{"formula": "WSi2", "sg": "I4/mmm", "case": "Si vacancy (V_{Si})", "xc": "PBEsol", "remark": "the same calculation in r2SCAN missed its lab check on diffusion in compounds; may not be converged with the cell's size", "defect formation energy (effective), E_f^eff, for the on-stoichiometry crystal at 300 °C [eV]": 2.00}
{"formula": "Si adatom on Ni/Si-terminated δ-Ni2Si(001)", "case": "bulk-truncated surface, most stable termination", "xc": "r2SCAN", "remark": "not checked against measurements; its lowest form is Ni vacancy plus Si adatom plus Ni adatom; this ideal face wouldn't be stable in equilibrium", "effective formation energy at 300 °C relative to the stoichiometric bulk crystal [eV]": 0.80}
{"formula": "Si vacancy on Si/Ti-terminated C54 TiSi2(100)", "case": "ideal termination, axes in increasing length a, b, c", "xc": "PBEsol", "remark": "not checked against measurements; its lowest form is Si vacancy plus Si on Ti's site plus Ti on Si's site; may depend on the cell's size; may not be converged with the cell's size; this ideal face wouldn't be stable in equilibrium", "effective formation energy at 300 °C relative to the stoichiometric bulk crystal [eV]": -0.28}